DFT results

compound; space group; system; theory; remark; result
AgFe2Pd6 (100); #12; 8.1 Å film; DFT (LDA); doubtful: it includes the strain energy of another functional's geometry; surface energy 2.22 J/m²
Ge2OSc4 (100); #139; 10.3 Å film; DFT-r2SCAN; -; calculated band gap 0.00 eV
IrRuY4; #15; substitutional Ta on the Y site (12-fold site), 1 in 16; DFT-r2SCAN; -; "lattice constant a 8.983 Å; lattice constant b 13.00 Å; lattice constant c 6.234 Å; mean distance from the doped site to its 12 nearest neighbours 3.170 Å; change in volume per atom -1.664 %"
TbOCl; P4/nmm; (100) surface, 5.8 Å film; N12-SX; -; electron affinity 1.43 eV
B2 nickel monoaluminide; #221; substitutional Ti on the Ni site, 1 in 16; optB88-vdW; -; "density of states within about 0.4 eV of the Fermi level 0.536 states/eV per atom; spin polarisation near the Fermi level -1.98 %; net spin moment of the cell 1.443 μB; largest spin moment on one atom 0.782 μB"
MgTe2Zn; #31; -; DFT-r2SCAN; -; bulk modulus 43 GPa
CoRu4; -; (0001) thin film, about 11 Å thick ({111} on the underlying cubic axes); PBEsol+SOC; -; "density of states within about 0.2 eV of the Fermi level 1.436 states/eV per atom; largest spin moment on one atom 1.117 μB; largest orbital moment on one atom, in size 0.076 μB"
Au5SrZn (100); #119; 10.7 Å film; DFT-r2SCAN; doubtful; density of states within about 0.2 eV of the Fermi level 0.292 states/eV per atom
CeNiB4; I4/mmm; neutral Ce vacancy (21-fold site), 24-atom cell; DFT-PBEsol; -; density of states within about 0.4 eV of the Fermi level 0.937 states/eV per atom
BaPtSi3; #107; substitutional Ag on the Pt site, 1 in 5; DFT-HSE06; -; density of states within about 0.4 eV of the Fermi level 0.278 states/eV per atom
AlNbNiRu; #119; -; DFT-HSE06; -; density of states within about 0.4 eV of the Fermi level 0.222 states/eV per atom
Mo2NbS10Ta2; #8; -; vdW-DF; -; density of states within about 0.4 eV of the Fermi level 0.427 states/eV per atom
HfS6Sn2; #12; freestanding sheet, 2 layers; DFT-r2SCAN; -; electron affinity 5.57 eV
BiCGeSc4; #11; substitutional Au on the Bi site, 1 in 4; DFT-r2SCAN; -; "lattice constant a 6.221 Å; lattice constant b 6.229 Å; lattice constant c 7.902 Å; mean distance from the doped site to its 9 nearest neighbours 2.919 Å; change in volume per atom -1.435 %"
orthorhombic lanthanum lutetium oxide; -; -; HSEsol; -; median energy of the optical transitions 10.59 eV
As3Ga8P5; #1; -; DFT-r2SCAN; -; "lattice constant a 3.913 Å; lattice constant b 8.735 Å; lattice constant c 10.35 Å"